Simulation summary

DFT-r2SCAN gives orthorhombic KH2PO4 a net magnetization of 0.0 μB per atom.

r²SCAN+rVV10 predicts that YTe2 [P4/nmm] has a cell volume per atom of 29 A^3/atom.

rev-vdW-DF2 predicts that InAlTe2 [I4/mcm] has a net magnetization of 0.0 μB per atom.

r²SCAN+rVV10 predicts that CsRaSb [Pnma] has a bulk modulus of 16 GPa.

r²SCAN+rVV10 gives TiP2S6 [Fdd2] a density ρ of 2.25 g/cm³, an energy relative to the most stable decomposition products of -36 meV atom⁻¹ and a cohesive energy of 4.07 eV per atom.

DFT-r2SCAN gives Mg6GeN2Se [P4/mmm] a conduction-band effective mass of 0.17 m_0.

DFT-r2SCAN predicts that RbAu [P-4m2] has a density ρ of 6.42 g/cm³, an energy relative to the most stable decomposition products of 44 meV atom⁻¹, a cohesive energy of 2.37 eV per atom and an electronic DOS g(E_F) of 0.24 per eV per atom. In experiments on RbAu (CsCl type, Pm-3m), the density is 6.78 g/cm³.

DFT-r2SCAN predicts that Li7Zn5Ge3 [P-43m] has a density ρ of 4.44 g/cm³, a cohesive energy of 2.32 eV per atom and an electronic DOS g(E_F) of 0.159 per eV per atom.

r²SCAN with independent particles and HSE06's gap, where absorption reaches 1 per μm predicts that brannerite-type CdV2O6 [C2/m] (gap: HSE06, wavelength: 589, thickness: 500) (remark: by direct transitions alone, 0.08 eV above the indirect gap) has an absorption onset (α = 1 μm⁻¹) of 3.77 eV.

DFT-HSE06 gives Mg6SbPN2 [P4/mmm] an E_f of -0.7 eV per atom.

r²SCAN+rVV10 gives (H3O)Ge2HBr2 [P3m1] a density ρ of 3.36 g/cm³ and a cohesive energy of 3.07 eV per atom.

DFT-r2SCAN gives TiTeSe [P3m1] an E_f of -1.1 eV per atom.

DFT-r2SCAN predicts that TiTc2Al [Fm-3m] has a net magnetization of 0.0 μB per atom.

DFT-r2SCAN gives NdYSbTe3 [Pmm2] (remark: 4f moments left out) a net magnetization of 0.0 μB per atom.

DFT-HSE06 predicts that Ca(N3)2 [Fddd] has a calculated band gap E_g of 4.8 eV.

the Bethe-Salpeter equation (on r²SCAN's bands) gives ordered Sc0.5Al0.5N [P3m1] a lowest singlet exciton binding energy from the Bethe–Salpeter equation of 0.410 eV, a first bright exciton energy above S_1 of 0.000 meV, a splitting between the lowest singlet and the first non-dark singlet of 0.000 meV, a total oscillator strength of the lowest bright exciton of 2.76 per nm³, an oscillator strength of the first bright exciton along its strongest polarization direction of 4.1 per nm³ and a singlet–triplet energy gap ΔE_ST of 50.9 meV.

DFT-r2SCAN gives BaCd2P2 [P-3m1] a density ρ of 5.47 g/cm³, an energy relative to the most stable decomposition products of -85 meV atom⁻¹ and a cohesive energy of 2.95 eV per atom.

time-dependent r²SCAN predicts that W2B7 [P-3m1] has a main EELS peak energy (TDDFT) of 26.3 eV.

DFT-r2SCAN gives ZnPtF6 [R-3] a density ρ of 6.32 g/cm³, an energy relative to the most stable decomposition products of -85 meV atom⁻¹ and a cohesive energy of 3.51 eV per atom. Measurements on it find a density of 6.31 g/cm³ (LiSbF6 type, powder).

r²SCAN+D4 gives MoOBr4 [I4] an E_f of -0.9 eV per atom.

time-dependent LDA gives BCl3 [P6_3/m] a main EELS peak energy (TDDFT) of 21.8 eV.

DFT-r2SCAN gives ZrNbCN [P4/mmm] a cell volume per atom of 12 A^3/atom.

r²SCAN, of the electrons alone, at long wavelengths gives Rb2Mg2W3O12 [P2_13] a n of 1.652 and a Δn of 0.000.

DFT-r2SCAN gives NaNO3 [P2/c] a net magnetization of 0.0 μB per atom.